orthorhombic LaGaO3 in Pnma | HSE06 (remark: of the electrons alone, at long wavelengths) | refractive index: 2.09 | optical birefringence: 0.0286
orthorhombic gadolinium orthoaluminate | LDA (remark: of the electrons alone, at long wavelengths) | refractive index: 2.14 | optical birefringence: 0.0346
Ca2Mg5Si8O22(OH)2 in C2/m, on the r2SCAN+rVV10 structure | r2SCAN (remark: of the electrons alone, at long wavelengths) | refractive index: 1.63 | optical birefringence: 0.0303 [measured: refractive index 1.62 (tremolite, at 589 nm), size of the birefringence 0.026 (tremolite, at 589 nm)]
monoclinic double perovskite Sr2InNbO6 | r2SCAN (remark: of the electrons alone, at long wavelengths) | refractive index: 2.08 | optical birefringence: 0.00902
cubic BAs in F-43m | r2SCAN (remark: of the electrons alone, at long wavelengths) | refractive index: 3.05 | optical birefringence: 0.000 [measured: refractive index 3.04 (zincblende, at 908 nm)]
chalcopyrite cadmium silicon diarsenide in I-42d | PBEsol (remark: of the electrons alone, at long wavelengths) | refractive index: 3.72 | optical birefringence: 0.0272
CaV2O6 (calcium metavanadate) in C2/m | PBE+D3 (remark: of the electrons alone, at long wavelengths) | refractive index: 2.02 | optical birefringence: 0.293
alpha-GeSe in Pnma | r2SCAN0 (remark: of the electrons alone, at long wavelengths) | refractive index: 3.11 | optical birefringence: 0.336 [measured: refractive index 4.25 (at 589 nm)]
PbHfO3 in Pbam | B3LYP (remark: of the electrons alone, at long wavelengths) | refractive index: 2.26 | optical birefringence: 0.0416
chalcopyrite silver gallium disulfide in I-42d | B3LYP (remark: of the electrons alone, at long wavelengths) | refractive index: 2.41 | optical birefringence: 0.0409 [measured: refractive index 2.32 (chalcopyrite), size of the birefringence 0.053 (single crystal, negative uniaxial)]
BeTe (beryllium telluride) in F-43m | BLYP (remark: of the electrons alone, at long wavelengths) | refractive index: 2.66 | optical birefringence: 0.000 [measured: refractive index 2.65 (at 589 nm)]
tetragonal KN3 in I4/mcm, on the r2SCAN structure | r2SCAN with independent particles and r2SCAN's gap, at long wavelengths | refractive index: 1.79 | optical birefringence: 0.466 [measured: size of the birefringence 0.14 (at 589 nm, approximate value)]